Calculations on ordered MgHf1.5Ti0.5O5 (Cm) with DFT-PBEsol yield a cell volume per atom of 12.6 Å³/atom.
With DFT-PBEsol, we obtain for a neutral Zr-on-Sn antisite (site 1 of 4) in ZrMn6AlSn5 (P-6m2) (39-atom cell, from the pure elements) a formation energy of -0.05 eV.